First-principles data

Mn2O8Tc3 (C2/m) by r²SCAN+U (remark: the magnetic order is undecided) => magnetic moment 0.00 μB per atom
LiBe3AlO5 (R3m) by r2SCAN => magnetic moment 0.00 μB per atom
Fe4La2O11Sr2 (Amm2) by r2SCAN => magnetic moment 0.00 μB per atom
IrMoP (P-62m) by PBE => magnetic moment 0.00 μB per atom
monogermane (GeH4) (P-43m) by r²SCAN+D4 => magnetic moment 0.00 μB per atom
FeNb2PdSn2 (I-42d) by PBE => magnetic moment 0.00 μB per atom
ClLaSe (P6_3/mmc) by HSEsol => magnetic moment 0.00 μB per atom
Cs2Zn3N2S (P-62m) by r2SCAN => magnetic moment 0.00 μB per atom
CuGeLi (Amm2) by r2SCAN => magnetic moment 0.00 μB per atom
Br6Cs2CuRh (Fm-3m) by r²SCAN+rVV10 => magnetic moment 0.00 μB per atom
La2MgO6Zr (R-3) by r2SCAN => magnetic moment 0.00 μB per atom
CrMnO6W (P4_2nm) by r²SCAN+U => magnetic moment 0.11 μB per atom
Cu3Mg5Sc (C222) by r2SCAN => magnetic moment 0.06 μB per atom
AuGaO4Zn2 (R3m) by r2SCAN => magnetic moment 0.00 μB per atom
Na2O4TiW (Pmma) by r2SCAN => magnetic moment 0.00 μB per atom
Cl4H4MoN (C2) by r²SCAN+rVV10 => magnetic moment 0.00 μB per atom
CuO5Ra4 (Immm) by r²SCAN+rVV10 => magnetic moment 0.00 μB per atom
Hf2NbTe2 (I4/mmm) by r²SCAN+rVV10 => magnetic moment 0.00 μB per atom
Mn2O6V (P-1) by r²SCAN+U => magnetic moment 0.00 μB per atom
Al4NiSc (Cmcm) by PBE => magnetic moment 0.00 μB per atom
BCeNNi (P4/nmm) by PBE => magnetic moment 0.00 μB per atom
InPd2Sm (Fm-3m) by PBE (remark: 4f moments left out) => magnetic moment 0.00 μB per atom
BaMnNO (P4/nmm) by r2SCAN => magnetic moment 0.00 μB per atom
zirconium disulphide (ZrS2) (P4_2/nmc) by optB86b-vdW => magnetic moment 0.00 μB per atom
Cs2Pb3S4 (Ibam) by r²SCAN+rVV10 => magnetic moment 0.00 μB per atom
NpO3Ra (Imma) by PBE => magnetic moment 0.60 μB per atom
Ac2AsHO2 (Imm2) by r2SCAN => magnetic moment 0.00 μB per atom
NaCu3Te2 (R-3m) by r²SCAN+D3 => magnetic moment 0.00 μB per atom
europium oxide hydroxide (EuO(OH)) (P2_1/m) by r2SCAN => magnetic moment 1.50 μB per atom
Bi5HfLa3 (P6_3/mcm) by r2SCAN => magnetic moment 0.00 μB per atom
LiAuSe (Cmme) by r²SCAN+rVV10 => magnetic moment 0.00 μB per atom
Sr4Mn3SnO12 (Im-3m) by r²SCAN+U => magnetic moment 0.00 μB per atom